DFT (r2SCAN) predicts that hexagonal Sn2GaZr6 (P-62m, No. 189) (remark: metallic, and in good metals electrons carry most of the heat) has a bulk/shear modulus ratio of 1.78, a longitudinal elastic wave velocity (vl) of 5.29 km/s, a shear sound velocity of 3.00 km/s, a Debye sound velocity vD of 3.34 km/s, a Debye characteristic temperature of 353 K and a κ_min of 0.79 W/mK. DFT (r2SCAN) gives CaGaSn (P63/mmc) an ε2^inter(0.5 eV) of 1.8, an ε2^inter(0.75 eV) of 3.6, an ε2^inter(1 eV) of 6.3, an ε2^inter(1.25 eV) of 10, an ε2^inter(1.5 eV) of 19 and an ε2^inter(2 eV) of 30. DFT (r2SCAN) gives CaTaNbIr2 (I-4m2) an optical absorption per unit volume of a small spherical particle in water between 400 and 700 nm of 13 μm²/μm³ and an optical absorption per unit volume of a small spherical particle in water between 700 and 1350 nm of 7.5 μm²/μm³. r2SCAN+rVV10 predicts that tetragonal cerium antimonide (P4/mmm, No. 123) has a calculated density of 7.56 g cm⁻³. DFT (r2SCAN) gives orthorhombic NiLa2Ge3 (Fmmm, No. 69) a 4s-projected electron count per Ge site in the occupied bands of 1.3, a mean energy of the filled germanium 4s states measured from the Fermi level of -8.79 eV, a 4p-projected electron count per Ge site in the occupied bands of 2.9 and a mean energy of the filled germanium 4p states measured from the Fermi level of -2.83 eV. r2SCAN+rVV10 predicts that tetragonal Bi2PtLa (P4/nmm, No. 129) has an electric field gradient Vzz at La of -4.56 ×10²¹ V/m², an asymmetry parameter η of the La EFG tensor of 0.00, a magnitude of CQ(La) of 22.7 MHz and a max. NQR freq. (La) of 4.87 MHz. r2SCAN+rVV10 shifted to the HSE06 gap predicts that tetragonal MnRbAs (P4/nmm, No. 129) has a theoretical E_onset − Eg of 0.07 eV, a direct absorption edge (α = 10 μm⁻¹) of 2.37 eV, an α_dir(589 nm) of 3.7 per μm and a η_max of an ideal 0.5 μm thick solar cell (direct transitions only) of 25.9 %. DFT (r2SCAN) predicts that monoclinic BiAg2Pd2 (C2/m, No. 12) has an ε2^inter(0.5 eV) of 38, an ε2^inter(0.75 eV) of 38, an ε2^inter(1 eV) of 35, an ε2^inter(1.25 eV) of 26, an ε2^inter(1.5 eV) of 21 and an ε2^inter(2 eV) of 16.